Computed values

Ba$_3$O$_4$Sn [Pmn2$_1$, No. 31] | DFT (r2SCAN) | D$_{calc}$ 6.09 g/cc | decomposition energy ΔE$_d$ (compound minus competing phases) 72 meV per atom | E$_{coh}$ 5.03 eV/atom
Bi$_4$RbSe$_7$ [C2/m, No. 12] | DFT (r2SCAN) | D$_{calc}$ 6.05 g/cc | decomposition energy ΔE$_d$ (compound minus competing phases) 12 meV per atom | E$_{coh}$ 2.87 eV/atom